monoclinic Nb2PbO6 (space group C2/c)
functional: PBEsol
remark: doubtful
reciprocal of the direction-averaged inverse hole effective mass: 1.296 m_e

hexagonal AuRhS2 (space group P6_3/mmc)
functional: r2SCAN
reciprocal of the direction-averaged inverse hole effective mass: 0.860 m_e
Hill shear modulus: 36.00 GPa
modulus of elasticity (Hill average): 97.90 GPa
c11: 151.4 GPa
c12: 64.96 GPa
c13: 92.11 GPa

orthorhombic GeSiO4 (space group Fdd2)
functional: MS0
reciprocal of the direction-averaged inverse hole effective mass: 2.372 m_e

tetragonal Be2Cd3SSe4 (space group I-4m2), +1.5% biaxial strain in the (001) plane
functional: r2SCAN
reciprocal of the direction-averaged inverse hole effective mass: 0.361 m_e
E_strain: 2.127 meV per atom
mean in-plane stress σ_∥ (positive = tensile): 1.046 GPa

orthorhombic Bi2S2Se (space group Pnnm)
functional: PBEsol
remark: doubtful
reciprocal of the direction-averaged inverse hole effective mass: 0.219 m_e

TlGaF6 (space group R-3), -1.5% biaxial strain in the (0001) plane
functional: PBEsol
remark: doubtful
reciprocal of the direction-averaged inverse hole effective mass: 2.790 m_e

tetragonal Mg2CdZn2S5 (space group I-4m2)
functional: PBEsol
reciprocal of the direction-averaged inverse hole effective mass: 0.496 m_e
Hill shear modulus: 22.16 GPa
modulus of elasticity (Hill average): 59.81 GPa
c11: 105.3 GPa
c12: 35.34 GPa

orthorhombic Br (space group Cmce)
functional: LDA
reciprocal of the direction-averaged inverse hole effective mass: 1.524 m_e

α-PbO
functional: TASK
reciprocal of the direction-averaged inverse hole effective mass: 2.839 m_e

Mg2Zn3S5 (space group I-4m2)
functional: PBEsol+D3(BJ)
reciprocal of the direction-averaged inverse hole effective mass: 0.495 m_e

cubic Ba2UNiO6 (space group Fm-3m)
functional: PBEsol
remark: doubtful
reciprocal of the direction-averaged inverse hole effective mass: 1.774 m_e

hexagonal GaAlSe2 (space group P-6m2)
functional: rev-vdW-DF2
reciprocal of the direction-averaged inverse hole effective mass: 0.298 m_e
optical transition energy (median): 4.652 eV

calcite-type AlBO3
functional: r2SCAN
reciprocal of the direction-averaged inverse hole effective mass: 1.275 m_e

orthorhombic SnGeSe2 (space group Pmn2_1), +1% uniaxial strain along [100]
functional: rev-vdW-DF2
reciprocal of the direction-averaged inverse hole effective mass: 0.224 m_e
E_strain: 0.371 meV per atom
longitudinal stress in uniaxial tension (+) or compression (−): 0.486 GPa

La2YCu3O6 (space group C2/m), -1.5% biaxial strain in the (001) plane
functional: r2SCAN
remark: doubtful
reciprocal of the direction-averaged inverse hole effective mass: 2.052 m_e

monoclinic SnF4 (space group C2/c), at 4 GPa
functional: HISS
remark: doubtful
reciprocal of the direction-averaged inverse hole effective mass: 2.487 m_e